rev-vdW-DF2 with HSE06 band edges run on BiSbTe3 in P2/m, P on the Sb site (PSb), an ordered alloy, with the pure elements as reservoirs (remark: an unsure finite-size correction; not checked against measurements) finished: energy of defect formation with the Fermi level at the gap centre = 0.84 eV, stable charge state q at midgap EF = 0.00 e
r2SCAN ΔSCF on r2SCAN+rVV10 geometries run on clean Co(0001), C atom (in C2H5N; bonded to 2 H and N, and to 2 Co of the surface) of the adsorbed product of the step NMe2* → MeN=CH2* + H* (earlier: NMe2 is adsorbed alone), coverage 1.19 per nm² (remark: not checked against measurements; the product may have lower forms) finished: core-level C 1s binding-energy shift (relative to C bonded to 3 H and N in gaseous HNMe2, after adding the adsorbate-free surface's work function) = -1.63 eV, initial-state part of the C 1s shift (relative to C bonded to 3 H and N in gaseous HNMe2, after adding the adsorbate-free surface's work function) = 2.48 eV, final-state (screening) part of the C 1s shift (relative to C bonded to 3 H and N in gaseous HNMe2, after adding the adsorbate-free surface's work function) = -4.11 eV
BEEF-vdW on rev-vdW-DF2 geometries run on uncoated GaN(10-10) substrate, ordered monolayer of the amine C6H7N (R-NH2 → RNH2*, R = phenyl) (remark: not checked against measurements; a small difference, which magnifies errors; at one density or more, protons moved, so the layer isn't quite the equation's product) finished: grafting energy per additional molecule between grafting densities of 2.43 and 3.04 nm⁻² (negative = favourable) = -2.7 eV, grafting energy per additional molecule between grafting densities of 3.04 and 4.06 nm⁻² (negative = favourable) = -1.2 eV
ωB97M-V/C-PCM//B3LYP-D4 run on reaction Si(OH)3-SiH2SiH3 + HF2⁻ (Si-Si cleavage, aqueous, Si cluster model), 3 further explicit waters, etchant at 1 mol/L, associative path (remark: this method missed its lab check; the change with temperature is unreliable) finished: log₁₀(k_TST/s⁻¹) per bond (80 °C, [etchant] = 1 M) = 4.3
TASK on r2SCAN+rVV10 geometries run on a shorted capacitor of wurtzite Al0.67Sc0.33N (0001) between W(110) electrodes, 8 cation planes thick, ordered alloy with zigzag chains of the rarer cation, bcc W strained to fit the film, abrupt single-domain model, with 2/3 N added for each outermost cation at its top interface (remark: not checked against measurements; an electrode reconstructed; such voltages were far off in lab checks, mostly with the wrong sign) finished: built-in voltage (ΦBn,top − ΦBn,bottom)/q at D = 0 = 0.86 V
DD-PBE0 run on interstitial F in amorphous In-Ga-Zn oxide (In:Ga:Zn = 3:2:1), mean over sites (remark: a learned potential made the glass; not checked against measurements; a lower hop is often missed; one hop doesn't show how mobile it is) finished: lowest single-jump migration energy of F (charge -1) = 0.98 eV
rev-vdW-DF2 run on reaction CO* → C* + O* on Al/Co-terminated CoAl(110) precovered with 6.6 AlCl per nm², 0.91 nm² cell finished: length of the breaking C-O bond in the transition state = 1.78 Å, absolute value of the transition-state imaginary frequency, frozen slab = 429 1/cm, net Bader charge of the adsorbate at the transition state = -2.21 e, ZPE correction to the forward barrier = -0.06 eV
DFT (r2SCAN) run on Mo in Im-3m, pair of O atoms occupying interstitial sites, 108-site supercell (remark: not checked against measurements; the interaction reaches far, so further shells and periodic images may matter; only an order of magnitude, with no vibrational entropy) finished: log10 of the equilibrium association constant K = [XY]/([X][Y]) in dilute solution at 100 °C (pair and free-solute concentrations per host atom) = 12.7, log10 of the equilibrium association constant K = [XY]/([X][Y]) in dilute solution at 400 °C (pair and free-solute concentrations per host atom) = 7.1
r2SCAN with a full core hole run on amorphous In-Ga-O with In:Ga = 1:2, O atom (neighbours Ga at 1.86 Å (which has 4 O), Ga at 1.87 Å (4 O), In at 2.10 Å (4 O)), defect-free, quenched sample 7, 1 eV broadening, energy scale calibrated to ZnO's measured peak (remark: not checked against measurements; a learned potential made the glass) finished: maximum cross-section σ_max of the 1st of 3 O K-edge absorption peaks = 1.08 Mb, O K-edge XANES peak height (absolute cross section, 2nd of 3 peaks) = 1.09 Mb, photoabsorption cross-section σ at the 3rd of 3 O K-edge peaks = 0.50 Mb
hybrid DFT (HSE06) run on 1T-HfS2 in P-3m1, Re on Hf's site (remark: spin-orbit coupling matters here, and is left out; less sure for a partly filled d or f shell) finished: trap level Et − Ev (0/-) = 1.56 eV, trap depth Ec − Et (0/-) = 0.31 eV
LAK ΔSCF on r2SCAN geometries run on In-Ga-Zn oxide (amorphous, 1:4:1 metal atomic ratio), O atom (neighbours Ga at 1.78 Å (which has 3 O), Ga at 1.88 Å (5 O), Zn at 1.93 Å (5 O); 2.77 Å from the defect) at an O vacancy holding one H (charge -1; as H on metal; the missing O was bonded to 3 Ga; nearest metals Ga at 1.6 Å, Ga at 1.7 Å, Ga at 2.1 Å, Ga at 3.4 Å and Ga at 3.5 Å) (remark: not checked against measurements; a learned potential made the glass; metals trap two of the electrons, and in HSE06 such forms are almost never as stable as charge +1; without the cell's charged background, about 0.2 eV higher per unit of positive charge) finished: core-electron binding energy shift ΔCEBE of O 1s from the O mean in the defect-free film = -0.81 eV
r2SCAN+rVV10 run on isolated arsenic adatom on an unsupported 2H-WS2 monolayer finished: most stable charge state for EF at midgap = 0.00 e
r2SCAN ΔSCF on HSE06 geometries run on amorphous SiO2 on amorphous InGaZnO4 (model 2), In atom (bonded to 4 O at 2.10 to 2.12 Å and 1 N at 2.13 Å; bonded to the added N; 0.1 Å into the amorphous InGaZnO4 from the interface) at an O vacancy with added N (charge -1; 1.7 Å into the amorphous SiO2 from the interface) in a stack (remark: atoms' shifts narrowly missed their lab check; one small model of the interface) finished: indium 3d binding energy minus its average over the interior of the amorphous InGaZnO4 lacking the defect = -0.23 eV
harmonic transition-state theory on r2SCAN+rVV10//rev-vdW-DF2 run on reaction SiH2Cl2* → SiHCl2* + H* on Ni-terminated δ-Ni2Si(100) (axes b < a < c) precovered with 2.9 CH2CHCH2 per nm², 1.05 nm² cell (remark: the same calculation in rev-vdW-DF2 missed its lab check on clean surfaces' barriers; the layer rearranges into a higher form than its reference, and a lower one may exist) finished: log10 k_fwd (s⁻¹) at 200 °C = 12.5, log10 k_fwd (s⁻¹) at 300 °C = 12.6, log10 k_fwd (s⁻¹) at 400 °C = 12.7, 300 °C reverse rate constant per site at unit coverages, log10(k/s⁻¹) = 12.7, log10 of the reactive sticking coefficient at 300 °C, neglecting site blocking by the layer = 0.0
hybrid DFT (HSE06) run on wurtzite AlN in P63mc, Hf on Al's site next to Si on Al's site, charge -1, spin 1/2, about Cs symmetry, nucleus: N with 1 Si at 1.85 Å, 3 Al at 1.86 to 1.93 Å and 1 Hf at 2.93 Å, 2.93 Å from the atom with the most spin finished: ¹⁴N principal hyperfine coupling constant (smallest in magnitude) = 1.05 MHz, ¹⁴N A-tensor eigenvalue of intermediate magnitude = 2.08 MHz, largest-magnitude principal component of the nitrogen-14 hyperfine interaction = 5.56 MHz, core spin-polarisation contribution to the ¹⁴N Fermi contact term = -1.39 MHz
RPBE run on near-interface C dangling bond (top-layer C_Si, three C–C back bonds) in model 4 of polar-face 4H-SiC/SiO2, 0.9 Å into the 4H-SiC from interface 1, the Si face, (0001), of 4H-SiC against SiO2, total charge 0, reaction: C-Cl + H2O → C-OH + HCl (remark: one path at one site in one model; an end point may not be fully relaxed; not checked against measurements) finished: saddle-point energy measured from the neutral passivated site and a gas-phase H2O molecule at infinite separation = 3.47 eV, ΔE of the final state (reference: passivated site alone at q = 0 and free H2O) = 1.30 eV
r2SCAN molecular dynamics run on clean Ru(0001), one impact of a neutral 35 eV Ar atom, incident along the normal, on a line that passes 0.77 Å from Ru at the top and 1.30 Å from Ru 2.0 Å below the top, slab at 0 K, depths below the host's highest atom, negative above it (remark: one trajectory, not a mean) finished: projectile depth d(t = 1 fs) = -4.02 Å, projectile depth d(t = 6 fs) = -3.37 Å, projectile depth d(t = 11 fs) = -2.72 Å, projectile depth d(t = 16 fs) = -2.07 Å, projectile depth d(t = 21.4 fs) = -1.43 Å, projectile depth d(t = 25.3 fs) = -1.09 Å
rev-vdW-DF2 run on Bi_2 on ML 1T-SnS2, lowest form found, unreacted with the surface (remark: the same calculation in r2SCAN+rVV10 missed its lab check) finished: Eb/n relative to isolated gas-phase atoms (positive = bound) = 1.89 eV
DFT (r2SCAN) run on interstitial H in a non-crystalline In-Ga-Zn mixed oxide (In:Ga:Zn = 1:1:2 by moles of metal), mean over samples, Fermi level at the conduction band minimum, against ½H2 (remark: a learned potential made the glass; the activation energy is too high, to judge by measurements) finished: combined formation (lowest) and long-range migration energy, E_f + Eb, in the +1 charge state = 0.01 eV
HSE06 ΔSCF on r2SCAN+rVV10 geometries run on hydroxylated (001) surface of monoclinic HfO2 with 7.6 bridging OH groups per nm², surface Hf atom (bonded to 7 O, and to N of the adsorbate; 1.3 Å below the adsorbate-free surface's top heavy atom) beside intact adsorbed N2H4, coverage 0.95 per nm² (remark: its lab check passed, but had no case like this; less sure for a transition metal in a compound) finished: ΔBE(Hf 4f7/2) vs. the substrate peak = 0.24 eV
PBEsol on rescaled r2SCAN geometries run on Pt2Al3 in P-3m1, free-standing 2.99 nm thick (10-10) film, 25 atomic layers, both faces Al-terminated, 300 K, current along [1-210] (remark: not checked against measurements) finished: ballistic Landauer conductance per unit width at μ − EF = -0.2 eV = 18.4 G₀/nm, ballistic Landauer conductance per unit width at μ − EF = -0.1 eV = 16.8 G₀/nm, ballistic Landauer conductance per unit width at μ − EF = +0.1 eV = 15.7 G₀/nm, ballistic Landauer conductance per unit width at μ − EF = +0.2 eV = 15.2 G₀/nm
rev-vdW-DF2 run on amorphous InGaZnO4 with 6.9 OH per nm², band of the O-H stretch of OH bonded to two Zn (one mode per cell) at the reacting site before the step O-H* + SiH3(NiPr2) → O-SiH3* + HNiPr2, 1.2 nm² cell (remark: not checked against measurements; one small patch, and a learned potential made the glass) finished: infrared intensity I⊥ (per cell, field perpendicular to the surface plane) = 19 km/mol
hybrid DFT (HSE06) run on zinc-blende GaP in F-43m, Cd on Ga's site next to interstitial H, charge -1, spin 1/2, about C3v symmetry, nucleus: Ga with 4 P at 2.34 to 2.36 Å, 4.89 Å from the atom with the most spin, mean of 3 alike (remark: this charge is never the stable one; the isotropic part lacks core polarization) finished: ⁶⁹Ga A-tensor eigenvalue of least magnitude = 31.8 MHz, gallium-69 hyperfine parameter along the principal axis of second-strongest coupling = 32.0 MHz, principal value of A(⁶⁹Ga) with the greatest magnitude = 35.0 MHz
r2SCAN+rVV10 run on Ta adatom on bare ZrN(100) (remark: this method missed its lab check on metal adatoms; the program warned about an electronic state) finished: energy change on adsorbing an isolated atom on the surface (negative if bound) = -4.715 eV